Simulation summary

## Ga$_2$SnO$_4$ (#40)
r²SCAN results
Ga RMS displacement per axis at 298 K: 0.090 Å
Sn RMS displacement per axis at 298 K: 0.104 Å
O RMS displacement per axis at 298 K: 0.115 Å

## RbInS$_2$ (#140)
r²SCAN+rVV10 results
Rb RMS displacement per axis at 298 K: 0.138 Å
In RMS displacement per axis at 298 K: 0.121 Å
S RMS displacement per axis at 298 K: 0.122 Å

## tantalum hemicarbide (Ta$_2$C) (#62)
r²SCAN results
Ta RMS displacement per axis at 298 K: 0.047 Å
C RMS displacement per axis at 298 K: 0.057 Å

## BaAl4O7 (Pmn21)
r²SCAN results
Ba RMS displacement per axis at 298 K: 0.117 Å
Al RMS displacement per axis at 298 K: 0.075 Å
O RMS displacement per axis at 298 K: 0.098 Å